Calculated properties

Crystal  Symmetry  System  Functional  Remark  Result
Ga₂Al₇  R3̄m, no. 166  -  r²SCAN  -  energy above the lowest-energy combination of other phases 23 meV/atom; density of states at the Fermi level 0.35 per eV per atom
Li₄Ag₅CuCd₄In₁₀S₂₄  P4̄, no. 81  -  r2SCAN+rVV10  -  shear modulus 16 GPa; elastic modulus (E) 43 GPa
NaHf₄Sn₂B₆  P3̄m1, no. 164  -  r²SCAN  -  cell volume per atom 14 Å3/atom
NaTaN₂  R3̄m, no. 166  -  r2SCAN+rVV10  -  incompressibility 151 GPa
AgAlSeS  P1, no. 1  -  r2SCAN+rVV10  -  total magnetic moment per atom 0.0 Bohr magnetons per atom
Hg₅In₂Te₈  I4̄m2, no. 119  Cuᵢ  r2SCAN+rVV10  -  effective volume of one added copper atom 25.3 Å^3; change in total magnetic moment of the cell on adding one Cu atom 0.00 Bohr magnetons
UBC (uranium boron carbide)  P2₁2₁2₁, no. 19  -  r²SCAN  -  E_f -0.3 eV/atom
Sr₂MoO₅ (011)  P1, no. 1  -  r²SCAN  a learned potential puts a cut that couldn't be used 0.11 J/m² lower  depth of the conduction band minimum below the vacuum level in semilocal DFT 3.68 eV; semi-local DFT ionization potential (IP) 6.13 eV
Ti2Ge  P4/nmm  -  r²SCAN  -  largest local moment 0.65 Bohr magnetons; volume magnetization μ0M 0.00 T; spin polarization ratio at the Fermi energy (absolute value) 0.00 %; magnetic energy difference ΔE = E_other − EFM (lowest-energy other order) -7 meV per magnetic atom
Zr3Tl2C2  R-3m  (0001) surface  r²SCAN  -  work function 4.3 eV
CoZn₃ (112)  I4/mmm, no. 139  -  RPBE  on (112), nearest to Co  Ea(H₂(g) dissociative adsorption, RPBE) 0.15 eV; transition-state energy ETS for dissociative adsorption of H₂ with the RPBE functional 0.15 eV
Th2GeTe  R-3m  (10-14) surface  GGA-PBEsol  -  work function 3.4 eV
BiNbO₄ (bismuth orthoniobate)  Pnna, no. 52  -  HSE  -  E_f -2.1 eV/atom
Ca₃Cu₄Zn₄ (310)  I4̄3m, no. 217  -  r²SCAN  -  surface formation energy 1.1 J/m2
VTcO3  R32  -  r2SCAN+U  -  largest local moment 1.74 Bohr magnetons; volume magnetization μ0M 0.00 T
LaAgO₂  R3̄m, no. 166  -  HSE  -  computed E_gap 4.2 eV